Simulation summary

monoclinic HfO2 (P21/c), C on O's site next to S on O's site, charge -1, spin 1/2, on the O site with 4 Hf at a mean 2.20 Å and the O site with 3 Hf at a mean 2.08 Å, about C1 symmetry, nucleus: S with 4 Hf at 2.37 to 3.02 Å, 1 C at 2.39 Å and 1 O at 2.70 Å, part of the defect, 2.39 Å from the atom with the most spin
functional: DD-PBE0 on HSE06 geometries
remark: this charge is never the stable one; the isotropic part lacks core polarization
isotropic hyperfine parameter a for ³³S: 55.3 MHz
b(³³S) [A∥ = a + 2b]: 19.9 MHz